DFT results

| Formula | Symmetry | System | Functional | Remark | Result |
|---|---|---|---|---|---|
| HfGaAl2 | I4/mmm | - | HSE06 | - | near-Fermi-level density of states (DOS, window half-width ≈ 0.4 eV) 0.244 states/eV per atom |
| Hf<sub>2</sub>Cu<sub>2</sub>Sc<sub>2</sub>AsS<sub>7</sub> | No. 11 | middle pair | GGA-PBEsol | doubtful: the cell, or its vacuum, may be too small for this result | pairwise interaction energy ΔE<sub>int</sub> (positive = repulsive) -0.189 eV |